DFT results

## PtNiGe2 [Pmn21], (100) surface, 7.3 Å film
PBE results
average nearest-neighbour interatomic distance: 2.412 angstrom
separation of the film's two opposite outermost atomic planes: 5.704 angstrom
shortest nearest-neighbor distance: 2.332 angstrom

## rubidium potassium chloride (RbKCl2) [P4/mmm, #123], (110) surface plane, 9.4 Å thick
LDA results
average nearest-neighbour interatomic distance: 3.065 angstrom
separation of the film's two opposite outermost atomic planes: 6.360 angstrom
shortest nearest-neighbor distance: 3.011 angstrom

## NiAsSe [P2_13, #198], (001) surface plane, 8.8 Å thick
PBE results
average nearest-neighbour interatomic distance: 2.378 angstrom
separation of the film's two opposite outermost atomic planes: 7.273 angstrom
shortest nearest-neighbor distance: 2.334 angstrom

## indium aluminum gallium sulfide (InAlGa2S6) [Cm, #8], (010) surface plane, 7.4 Å thick
PBEsol results
average nearest-neighbour interatomic distance: 2.278 angstrom
separation of the film's two opposite outermost atomic planes: 6.400 angstrom
shortest nearest-neighbor distance: 2.184 angstrom

## barium monosilicide [Cmcm, #63], (001) surface plane, 16.4 Å thick
PBEsol results
average nearest-neighbour interatomic distance: 2.879 angstrom
separation of the film's two opposite outermost atomic planes: 14.97 angstrom
shortest nearest-neighbor distance: 2.379 angstrom

## MnCo2 [P-3m1], (0001) surface, 17.6 Å film
LDA results
remark: doubtful
average nearest-neighbour interatomic distance: 2.362 angstrom
separation of the film's two opposite outermost atomic planes: 15.56 angstrom
shortest nearest-neighbor distance: 2.336 angstrom

## FeB-type TiSi [Pnma], (100) surface, 9.8 Å film
PBE results
average nearest-neighbour interatomic distance: 2.463 angstrom
separation of the film's two opposite outermost atomic planes: 8.150 angstrom
shortest nearest-neighbor distance: 2.385 angstrom

## triiron aluminide, (110) slab, thickness ~8 Å, Ru replacing the outermost Fe atoms
PBE results
average nearest-neighbour interatomic distance: 2.507 angstrom
thickness excluding van der Waals radii: 7.195 angstrom
nearest-neighbor distance between a substituted site and the rest of the film: 2.530 angstrom

## ScInN2 [R-3m], (11-20) surface, 4.9 Å film
r2SCAN results
average nearest-neighbour interatomic distance: 2.186 angstrom
separation of the film's two opposite outermost atomic planes: 3.276 angstrom
shortest nearest-neighbor distance: 2.088 angstrom

## CSi3 [R3m, #160], (11-20) surface plane, 8.2 Å thick
PBEsol results
average nearest-neighbour interatomic distance: 1.995 angstrom
separation of the film's two opposite outermost atomic planes: 8.005 angstrom
shortest nearest-neighbor distance: 1.824 angstrom

## titanium vanadium silicide (TiVSi4) [Amm2, #38], (010) surface plane, 5.2 Å thick
PBE results
average nearest-neighbour interatomic distance: 2.476 angstrom
separation of the film's two opposite outermost atomic planes: 3.843 angstrom
shortest nearest-neighbor distance: 2.407 angstrom

## molybdenum mononitride [P6_3/mmc, #194], (11-20) surface plane, 4.3 Å thick
PBE results
average nearest-neighbour interatomic distance: 2.071 angstrom
separation of the film's two opposite outermost atomic planes: 2.735 angstrom
shortest nearest-neighbor distance: 2.044 angstrom

## Fe2NiNO [I4mm], (110) surface, 4.0 Å film
PBE results
average nearest-neighbour interatomic distance: 1.907 angstrom
separation of the film's two opposite outermost atomic planes: 2.254 angstrom
shortest nearest-neighbor distance: 1.853 angstrom

## MoPt intermetallic, (100) slab, t_film ≈ 9 Å, surface ∥ parent {0001}_hex, Ti replacing the outermost Mo
PBE results
average nearest-neighbour interatomic distance: 2.710 angstrom
thickness excluding van der Waals radii: 6.770 angstrom
nearest-neighbor distance between a substituted site and the rest of the film: 2.710 angstrom

## Sr2N [R-3m], (11-20) surface, 3.8 Å film
PBEsol results
average nearest-neighbour interatomic distance: 2.344 angstrom
separation of the film's two opposite outermost atomic planes: 2.107 angstrom
shortest nearest-neighbor distance: 2.344 angstrom

## tungsten molybdenum vanadium sulfide (WMoVS6) [Cm, #8], 2D sheet, 2-layer slab
r²SCAN+D3(BJ) results
average nearest-neighbour interatomic distance: 2.370 angstrom
thickness excluding van der Waals radii: 9.132 angstrom
mean interlayer spacing ⟨d⟩: 6.013 angstrom

## SbGaSe2Te [R3m, #160], 2D sheet, 2-layer slab
PBE+D3(BJ) results
average nearest-neighbour interatomic distance: 2.763 angstrom
thickness excluding van der Waals radii: 16.04 angstrom
mean interlayer spacing ⟨d⟩: 9.428 angstrom

## MgAl intermetallic, (11-20) slab, ~9 Å thick ({110} of the parent cubic lattice), outermost Mg replaced by Zn
PBE results
average nearest-neighbour interatomic distance: 2.792 angstrom
thickness excluding van der Waals radii: 6.989 angstrom
nearest-neighbor distance between a substituted site and the rest of the film: 2.776 angstrom

## merenskyite (palladium ditelluride), (10-10) surface plane, 17.6 Å thick
PBE results
average nearest-neighbour interatomic distance: 2.695 angstrom
separation of the film's two opposite outermost atomic planes: 16.42 angstrom
shortest nearest-neighbor distance: 2.683 angstrom

## BiSbSTe2 [R3m, #160], 2D sheet, 1-layer-thick film
PBE+D3(BJ) results
average nearest-neighbour interatomic distance: 2.925 angstrom
thickness excluding van der Waals radii: 7.258 angstrom
a: 4.166 angstrom

## FeCoNi intermetallic [I4mm, #107], (110) surface plane, 6.9 Å thick
PBEsol results
average nearest-neighbour interatomic distance: 2.395 angstrom
separation of the film's two opposite outermost atomic planes: 5.244 angstrom
shortest nearest-neighbor distance: 2.361 angstrom

## Co3Cu3Al2 [R-3m], (10-10) surface, 3.5 Å film
PBEsol results
average nearest-neighbour interatomic distance: 2.324 angstrom
separation of the film's two opposite outermost atomic planes: 3.188 angstrom
shortest nearest-neighbor distance: 2.256 angstrom

## tetragonal zirconium dioxide, (100) surface plane, 10.8 Å thick
PBEsol results
remark: doubtful: the cells may differ in a second way, such as a distortion that only some of them made, so their differences needn't come from the stated change
average nearest-neighbour interatomic distance: 2.026 angstrom
separation of the film's two opposite outermost atomic planes: 9.393 angstrom
shortest nearest-neighbor distance: 1.994 angstrom

## gallium aluminum oxide (GaAlO3) [R-3, #148], (10-11) surface plane, 8.1 Å thick
PBE results
average nearest-neighbour interatomic distance: 1.818 angstrom
separation of the film's two opposite outermost atomic planes: 7.982 angstrom
shortest nearest-neighbor distance: 1.745 angstrom